Within HSE06 hybrid DFT, CuGeAsTe (space group Pmn21) (temperature: 300) (remark: without scattering by electrons; metallic, and in good metals electrons carry most of the heat; the lattice part leaves out scattering by electrons, so may be too high) is found to have a maximum directional lattice thermal conductivity κ$_{lat}$ at T = 300 K (BTE with HSE06 force constants) of 10.66 W m-1 K-1, an isotropic average of κ$_{l}$ at 300 K in the absence of isotopic disorder (HSE06 Boltzmann transport calculation) of 8.90 W m-1 K-1, a 300 K lattice thermal conductivity (LTC) along a from the Peierls–Boltzmann equation using HSE06 of 10.66 W m-1 K-1, a κ$_{ph}$,b (300 K, HSE06 BTE) of 7.67 W m-1 K-1 and a lattice thermal conductivity along the c axis at 300 K (BTE, HSE06) of 7.86 W m-1 K-1.
SrSeO4 (space group P21/c) was studied in HSE06 hybrid DFT, where its maximum directional lattice thermal conductivity κ$_{lat}$ at T = 300 K (BTE with HSE06 force constants) equals 1.46 W m-1 K-1.
1T-hafnium(IV) selenide (temperature: 300) was studied in HSE06+D3, where its maximum directional lattice thermal conductivity κ$_{lat}$ at T = 300 K (BTE with HSE06 force constants) equals 12.34 W m-1 K-1, its isotropic average of κ$_{l}$ at 300 K in the absence of isotopic disorder (HSE06 Boltzmann transport calculation) equals 9.42 W m-1 K-1, its 4-phonon scattering normalised by total scattering for heat-transporting modes at 300 K (phonon Boltzmann equation, HSE06 hybrid DFT) equals 5.3 %, its mean free path above which phonons carry half of the heat at 300 K (Boltzmann transport, HSE06) equals 64.9 nm, its 300 K lattice thermal conductivity (LTC) along a from the Peierls–Boltzmann equation using HSE06 equals 12.34 W m-1 K-1 and its κ$_{ph}$,b (300 K, HSE06 BTE) equals 12.34 W m-1 K-1.
Within HSE06 hybrid DFT, AlScN$_{2}$ (space group Pmc2$_{1}$) is found to have a maximum directional lattice thermal conductivity κ$_{lat}$ at T = 300 K (BTE with HSE06 force constants) of 61.50 W m-1 K-1.